[PBEsol + non-self-consistent spin-orbit coupling on rescaled r2SCAN geometries] Ir [Fm-3m], free-standing 0.68 nm thick (110) film, 5 atomic layers, with 9.5 N atoms/nm² adsorbed in an ordered layer on the top face, 300 K, current along [001] (remark: not checked against measurements): ballistic conductance per width = 6.88 G₀/nm, ballistic conductance per cross-sectional area = 0.786 ×10¹⁵ S/m², ratio to the bulk's ballistic conductance per area = 0.404, ratio to the bulk's conductivity (at the same constant relaxation time) = 0.151
[RPBE on rescaled r2SCAN geometries] PtSi [Pnma, no. 62], unsupported 0.54-nm-thick nanosheet with (010) faces, made, 3 atomic layers, 300 K, current along [001] (remark: not checked against measurements): ballistic conductance per width = 3.13 G₀/nm, ballistic conductance per cross-sectional area = 0.443 ×10¹⁵ S/m², ratio to the bulk's ballistic conductance per area = 1.15, ratio to the bulk's conductivity (at the same constant relaxation time) = 0.739
[RPBE on rescaled r2SCAN geometries] MoSi2 [I4/mmm, no. 139], unsupported 0.59-nm-thick nanosheet with (101) faces, made, 6 atomic layers, both faces Si-terminated and cut 0.99 Å above the next Mo layer, 300 K, current along [1-1-1] (remark: not checked against measurements): ballistic conductance per width = 4.59 G₀/nm, ballistic conductance per cross-sectional area = 0.594 ×10¹⁵ S/m², ratio to the bulk's ballistic conductance per area = 4.09, ratio to the bulk's conductivity (at the same constant relaxation time) = 2.51
[DFT-r2SCAN] MoP [P-6m2], free-standing 0.48 nm thick (0001) film, 3 atomic layers, both faces Mo-terminated, 300 K, current along [11-20] (remark: not checked against measurements): ballistic conductance per width = 7.44 G₀/nm, ballistic conductance per cross-sectional area = 1.21 ×10¹⁵ S/m², ratio to the bulk's ballistic conductance per area = 2.01, ratio to the bulk's conductivity (at the same constant relaxation time) = 1.55
[DFT-r2SCAN] RhAl [Pm-3m], free-standing 2.32 nm thick (110) film, 11 atomic layers, 300 K, current along [1-10] (remark: not checked against measurements): ballistic conductance per width (Fermi level shifted by -0.2 eV) = 10.3 G₀/nm, ballistic conductance per width (Fermi level shifted by -0.1 eV) = 10.3 G₀/nm, ballistic conductance per width (Fermi level shifted by +0.1 eV) = 11.0 G₀/nm, ballistic conductance per width (Fermi level shifted by +0.2 eV) = 12.4 G₀/nm
[PBEsol + non-self-consistent spin-orbit coupling on rescaled r2SCAN geometries] Ag [Fm-3m], free-standing 1.16 nm thick (110) film, 8 atomic layers, 300 K, current along [1-10] (remark: not checked against measurements): ballistic conductance per width = 14.5 G₀/nm, ballistic conductance per cross-sectional area = 0.981 ×10¹⁵ S/m², ratio to the bulk's ballistic conductance per area = 1.06, ratio to the bulk's conductivity (at the same constant relaxation time) = 0.980
[RPBE on rescaled r2SCAN geometries] Ru [P63/mmc, no. 194], unsupported 1.07-nm-thick nanosheet with (0001) faces, made, 5 atomic layers, 300 K, current along [1-100] (remark: not checked against measurements): ballistic conductance per width = 23.8 G₀/nm, ballistic conductance per cross-sectional area = 1.71 ×10¹⁵ S/m², ratio to the bulk's ballistic conductance per area = 1.24, ratio to the bulk's conductivity (at the same constant relaxation time) = 1.02
[PBEsol on rescaled r2SCAN geometries] TiSi2 [Cmcm, no. 63], unsupported 0.46-nm-thick nanosheet with (110) faces, made, 8 atomic layers, both faces Si-terminated and cut 0.40 Å above the next Si layer, 300 K, current along [001] (remark: not checked against measurements): ballistic conductance per width (Fermi level shifted by -0.2 eV) = 1.97 G₀/nm, ballistic conductance per width (Fermi level shifted by -0.1 eV) = 3.17 G₀/nm, ballistic conductance per width (Fermi level shifted by +0.1 eV) = 4.89 G₀/nm, ballistic conductance per width (Fermi level shifted by +0.2 eV) = 4.17 G₀/nm
[RPBE on rescaled r2SCAN geometries] Ta [Im-3m, no. 229], unsupported 0.67-nm-thick nanosheet with (111) faces, made, 7 atomic layers, 300 K, current along [10-1] (remark: not checked against measurements; functionals differ widely on its moments): ballistic conductance per width = 5.89 G₀/nm, ballistic conductance per cross-sectional area = 0.676 ×10¹⁵ S/m², ratio to the bulk's ballistic conductance per area = 0.401, ratio to the bulk's conductivity (at the same constant relaxation time) = 0.178
[PBEsol on rescaled r2SCAN geometries] RuAl [Pm-3m, no. 221], unsupported 3.01-nm-thick nanosheet with (111) faces, made, 35 atomic layers, both faces Al-terminated, 300 K, current along [1-21] (remark: not checked against measurements): ballistic conductance per width (Fermi level shifted by -0.2 eV) = 39.0 G₀/nm, ballistic conductance per width (Fermi level shifted by -0.1 eV) = 35.6 G₀/nm, ballistic conductance per width (Fermi level shifted by +0.1 eV) = 32.4 G₀/nm, ballistic conductance per width (Fermi level shifted by +0.2 eV) = 27.9 G₀/nm
[PBEsol on rescaled r2SCAN geometries] NiAl [Pm-3m, no. 221], unsupported 0.61-nm-thick nanosheet with (110) faces, made, 3 atomic layers, with 8.6 O atoms/nm² adsorbed in an ordered layer on the top face, 300 K, current along [1-10] (remark: not checked against measurements): ballistic conductance per width (Fermi level shifted by -0.2 eV) = 2.56 G₀/nm, ballistic conductance per width (Fermi level shifted by -0.1 eV) = 2.80 G₀/nm, ballistic conductance per width (Fermi level shifted by +0.1 eV) = 3.28 G₀/nm, ballistic conductance per width (Fermi level shifted by +0.2 eV) = 2.76 G₀/nm
[PBEsol on rescaled r2SCAN geometries] Rh [Fm-3m], free-standing 1.1 nm thick (111) film, 5 atomic layers, with 8 O atoms/nm² adsorbed in an ordered layer on the top face, 300 K, current along [10-1] (remark: not checked against measurements; functionals differ widely on its moments): ballistic conductance per width (Fermi level shifted by -0.2 eV) = 22.1 G₀/nm, ballistic conductance per width (Fermi level shifted by -0.1 eV) = 23.3 G₀/nm, ballistic conductance per width (Fermi level shifted by +0.1 eV) = 20.3 G₀/nm, ballistic conductance per width (Fermi level shifted by +0.2 eV) = 19.5 G₀/nm